Crystal  Symmetry  Case  Method  Remark  Result
ordered Hf0.5Zr0.5O2  Pc, no. 7  carbon–carbon defect pair (C_O–C_O), polar orthorhombic phase, Hf and Zr in alternate (001) planes, charge -1, spin 1/2, on the O site with 2 Hf and 2 Zr at a mean 2.19 Å and the O site with 2 Hf and 2 Zr at a mean 2.19 Å, about C1 symmetry, nucleus: O with 2 Hf at 2.12 to 2.23 Å and 2 Zr at 2.17 to 2.24 Å, 2.85 Å from the atom with the most spin  HSE06  this charge is never the stable one  principal ¹⁷O hyperfine value (smallest in size) -4.42 MHz; principal ¹⁷O hyperfine value (middle in size) -4.55 MHz; principal ¹⁷O hyperfine value (largest in size) -9.21 MHz; core-polarization part of the isotropic ¹⁷O hyperfine coupling 0.98 MHz
the gas-phase dissociative ionization e⁻ + Sn(OH)(iPr-amd) → Sn(OH)⁺ + iPr-amd + 2 e⁻  -  iPr-amd: N,N'-diisopropylacetamidinato  r²SCAN-D4//ωB97X-D3(BJ)  not checked against measurements  thermochemical threshold energy at 0 K 10.24 eV
beta-Si3N4  P63/m  O on N's site next to Si on N's site, charge -1, spin 1/2, on the N site with 3 Si at a mean 1.74 Å and the N site with 3 Si at a mean 1.74 Å, about C1 symmetry, nucleus: Si with 1 O at 1.66 Å, 2 N at 1.73 to 1.75 Å and 1 Si at 2.17 Å, 3.22 Å from the atom with the most spin  PBEsol on HSE06 geometries  -  net spin on the atom (in its Voronoi cell) 0.021 electrons
amorphous In-Ga-Zn oxide (In:Ga:Zn = 1:4:1)  -  Ga atom (bonded to 4 O at 1.82 to 1.88 Å) (the higher in coupling of 2 such), defect-free, quenched sample 7  HSE06 on r²SCAN geometries  such values missed their lab check; a learned potential made the glass  quadrupole coupling C_Q of ⁷¹Ga 18.2 MHz
reaction Rh(hfac)(CO)2* + H* → Rh(CO)2* + Hhfac* on Rh(211)  -  Hhfac: hexafluoroacetylacetone (enol), hfac: hexafluoroacetylacetonate  optB88-vdW//rev-vdW-DF2  this method puts whole depositions too far uphill  reaction energy (each species adsorbed separately) -0.22 eV
Al2O3 on the cation-terminated In0.5Ga0.5As(001) surface  -  Ga atom (bonded to 2 O at 1.83 to 1.92 Å and 2 As at 2.46 to 2.53 Å; bonded to the added O; 0.6 Å into the In0.5Ga0.5As from the interface) at a Ga dangling bond (backed by two As and one O) with added OH (charge 0; 0.2 Å into the amorphous Al2O3 from the interface) in a stack  HSE06 ΔSCF  atoms' shifts narrowly missed their lab check; one small model of the interface; the alloy is an ordered stand-in  core-level Ga 2p binding-energy shift (relative to the same atom without the defect) 0.07 eV
reaction Ti(C6H6)* → Ti* + C6H6* on Si/Ti-terminated C54-TiSi2(131) (axes a < b < c)  -  -  r²SCAN+rVV10//rev-vdW-DF2  this method puts whole depositions too far uphill  reaction energy (each species adsorbed separately) 1.03 eV
reaction of the HF2⁻ anion with Si(OSiH3)F2–OSiH3 (model compound for SiO2) that cleaves the Si–O linkage in water  -  6 added explicit waters, c(etchant) = 1 mol/L, along the associative path  r²SCAN-D4/SMD//B3LYP-D4  this method missed its lab check  Gibbs energy barrier at 25 °C (largest rise from the reactants or any minimum reached first) 29.4 kJ/mol; log10 of the Eyring rate per bond in s⁻¹ (25 °C, 1 mol/L of etchant) 7.6
C2H2(ad) → 2 CH(ad) on Si-terminated Mo3Si(110), precovered with 17.7 Si per nm²  -  A = 1.35 nm²  RPBE//rev-vdW-DF2  the surface itself rearranges; an adsorbed state may be short-lived; the search may have missed a lower arrangement of the layer; the barrier may be too low, as DFT didn't follow the whole path  reverse activation barrier from the separately adsorbed products 1.98 eV
clean RuO2(110)  -  ordered monolayer of the sulfonic acid C12H26O3S (R-SO3H → RSO3* + H*, R = dodecyl, H* on a surface anion)  BEEF-vdW on rev-vdW-DF2 geometries  not checked against measurements; r2SCAN+rVV10's magnetism here may be an artefact; a small difference, which magnifies errors; at one density or more, without spin, though the layer may be magnetic  reaction energy per added molecule (on going from 2.55 to 3.40 per nm², negative if favourable) -1.2 eV
aqueous cleavage of the Si-O bond of Si(OSi(OH)3)F2-OSi(OH)3 (a cluster model of SiO2) by acid hydrolysis with H3O⁺  -  3 added explicit waters, c(etchant) = 1 mol/L, along the associative path  ωB97M-V/SMD//B3LYP-D4  this method missed its lab check; the change with temperature is unreliable; probably too high, as the hydronium must stay beside the bond  Gibbs energy barrier at 80 °C (largest rise from the reactants or any minimum reached first) 89.1 kJ/mol; log10 of the Eyring rate per bond in s⁻¹ (80 °C, 1 mol/L of etchant) -0.3; Gibbs energy barrier at 160 °C (largest rise from the reactants or any minimum reached first) 105.3 kJ/mol; log10 of the Eyring rate per bond in s⁻¹ (160 °C, 1 mol/L of etchant) 0.3
the third transition state in the aqueous cleavage of the Si-Ge bond of SiH2(GeH3)-GeH3 (a cluster model of SiGe) by OH⁻  -  2 further explicit waters, etchant at 1 mol/L, associative path; at this point: H transfer  ωB97M-V/SMD//B3LYP-D4  -  intrinsic atomic orbital charge on the central Si 0.89 e; intrinsic atomic orbital charge on the leaving Ge -0.11 e